First-principles data

Crystal & Functional & Remark & Result \\
\hline
Im-3m Li(110) on Ia-3 Lu2O3(110) & r2SCAN+rVV10 & this method failed a lab check: work of separation & work of separation 1.31 J/m² \\
NiSi2 (110) (Fm-3m) grown on SiC2N4 (110) (Pn-3m) & r2SCAN+rVV10 & this method failed a lab check: work of separation & work of separation 0.64 J/m² \\
LiPb (10-11) (R-3m) grown on ZrN (100) (Fm-3m) & r2SCAN+rVV10 & - & work of separation 1.27 J/m²; shortest distance across 3.17 Å; contact potential 2.00 eV \\
Aea2 Si2CN4(100) on F-43m InSb(100) & r2SCAN+rVV10 & - & work of separation 0.70 J/m²; shortest distance across 2.11 Å; interface dipole 1.31 eV \\
W (110) on a CrB-structured YSi (111) substrate & r2SCAN+rVV10 & - & work of separation 3.42 J/m²; work of adhesion (at most twice the metal's surface energy) 3.42 J/m²; contact angle 97 degrees; spacing 1.91 Å \\
Pm-3m NiAl(110) on Cmc21 SrBi2Ta2O9(110) & r2SCAN+rVV10 & this method failed a lab check: work of separation & work of separation 1.10 J/m² \\
P6422 TaSi2(0001) on P-3m1 PtSe2(0001) & r2SCAN+rVV10 & - & work of separation 1.21 J/m²; shortest distance across 2.38 Å; contact potential -0.56 eV \\
R-3c Ba3W2O9(11-23) on F-43m SiC(110) & r2SCAN+rVV10 & - & work of separation 1.52 J/m²; shortest distance across 1.68 Å; interface dipole -2.22 eV \\
Cmcm Ta3N5(001) on R-3m GeSb2Te4(0001) & r2SCAN+rVV10 & - & work of separation 0.59 J/m²; shortest distance across 2.97 Å; interface dipole 0.43 eV \\
I4/mmm Bi2O2Se(112) on F-43m BN(110) & r2SCAN+rVV10 & - & work of separation 0.37 J/m²; shortest distance across 2.99 Å; interface dipole 0.02 eV \\
SrTiO3 (110) (Pm-3m) grown on MgV2O6 (001) (C2/m) & r2SCAN+rVV10 & - & work of separation 1.25 J/m²; shortest distance across 1.76 Å; interface dipole -0.42 eV \\
TiAl (110) (P4/mmm) grown on InSb (100) (F-43m) & r2SCAN+rVV10 & this method failed a lab check: work of separation & work of separation 1.68 J/m² \\